Compound & Space group & Case & Method & Remark & Result \\
\hline
Br$_{4}$HgRbTl & #11 & - & r2SCAN+rVV10 & - & Hg-site V$_{zz}$ 9.96 ×10²¹ V/m²; EFG asymmetry parameter η at the Hg site 0.73; Hg quadrupolar coupling constant C$_{Q}$ (absolute value) 93.2 MHz; highest NQR transition frequency for Hg 50.6 MHz \\
Rb8Br3Cl4 & C2/m & - & r2SCAN+rVV10 & - & E$_{form}$ -1.98 eV/atom \\
Sc3TiO6 & P-1 & Sc 2p core level, reference: scandium, in space group 194 & r²SCAN & - & electron binding energy with the valence band edge E$_{v}$ taken as zero 400.01 eV; core-level shift (CLS) 1.71 eV; initial-state term of the binding energy shift ΔE$_{B}$ 1.24 eV; screening contribution to the core-level shift 0.47 eV \\
CGa$_{2}$Mn$_{4}$N & #164 & - & r2SCAN + spin-orbit coupling & - & MAE density -0.029 MJ/m³; magneto-crystalline anisotropy energy E$_{MCA}$ -0.0042 meV per magnetic atom \\
glassy Hf$_{33.33}$O$_{66.67}$ & - & Pd$_\text{Hf}$ & HSE & this method missed its lab check; a learned potential made the glass & σ[ε$_{vert}$(-1→0) − E$_{VBM}$] over sites 0.28 eV; σ[ε$_{vert}$(-1→-2) − E$_{VBM}$] over sites 0.42 eV; σ[ε$_{vert}$(-2→-1) − E$_{VBM}$] over sites 0.22 eV; σ[ε$_{vert}$(-2→-3) − E$_{VBM}$] over sites 0.52 eV \\
Ag$_{2}$Cl$_{8}$OsPb & #10 & 189Os Mössbauer resonance & r2SCAN+rVV10 & - & Mössbauer quadrupole coupling of osmium 11.39 mm/s; Os-site V$_{zz}$ 16.0 ×10²¹ V/m²; EFG asymmetry parameter η at the Os site 0.79 \\
IrZn$_{2}$ & #63 & 193Ir Mössbauer resonance & r²SCAN & - & iridium quadrupole splitting Δ -2.48 mm/s; Ir-site V$_{zz}$ -16.1 ×10²¹ V/m²; EFG asymmetry parameter η at the Ir site 0.14 \\
LaInO$_{3}$ (100) on top of BiScO$_{3}$ (010) & - & - & r2SCAN+rVV10 with HSE06 band edges & - & valence band discontinuity ΔE$_{v}$ (positive if higher in LaInO$_{3}$) -0.21 eV; conduction band discontinuity ΔE$_{c}$ (positive if higher in LaInO$_{3}$) 0.62 eV \\
Zr2Pt & Pnma & - & r²SCAN & - & Pt-site V$_{zz}$ 10.6 ×10²¹ V/m²; EFG asymmetry parameter η at the Pt site 0.40 \\
cubic STO & - & Fe$_\text{Sr}$, in the growth that favours it most & r2SCAN with HSE06 band edges & The perfect crystal gains by a distortion that a defect or a carrier set off in another calculation, so it is probably unstable at 0 K, and these numbers are for the undistorted form & defect formation energy ΔH$_{D}$,q (q = +2, E$_{F}$ = E$_{V}$) -2.27 eV; defect formation energy ΔH$_{D}$,q (q = +1, E$_{F}$ = E$_{V}$) -0.94 eV \\
AlCuMg$_{2}$Se$_{4}$ & #121 & - & r²SCAN & signs depend on the cell's orientation & NLO coefficient d14 1.10 pm/V \\
K2Tl2IrO6 & C2/m & - & r²SCAN & - & Ir-site V$_{zz}$ 12.3 ×10²¹ V/m²; EFG asymmetry parameter η at the Ir site 0.16; Ir quadrupolar coupling constant C$_{Q}$ (absolute value) 243 MHz; highest NQR transition frequency for Ir 122 MHz \\